Computed values

crystal	symmetry	case	functional	lattice parameter along the a axis [angstrom]	c [angstrom]	D$_{calc}$ [g/cc]	average nearest-neighbor distance [angstrom]	minimum first-shell coordination distance d$_{min}$ of Zn [angstrom]	longest Zn bond length in the first coordination shell [angstrom]
ZnCo$_{3}$Mn$_{5}$Nb$_{3}$	P3m1, #156	uniaxial [0001] strain of -1.5%	PBEsol	4.721	7.562	9.052	2.433	2.673	2.870